Calculated properties

Crystal	Space group	Case	Functional	Result
Au2In	I4/mcm	(101) surface, 11.4 Å film	HSE12s	calculated bandgap 0.00 eV
Hf6CoPd2	Amm2	-	PBEsol	lowest zone-center optical phonon frequency (negative if imaginary) 46.21 cm^-1